Q: What does WC give for the CaCu4Zn4 (101) surface (No. 87) (film 7.6 angstroms in thickness) (remark: doubtful)?
A: The mean density of states in a window of roughly ±0.2 eV centred on EF is 0.429 states/eV per atom.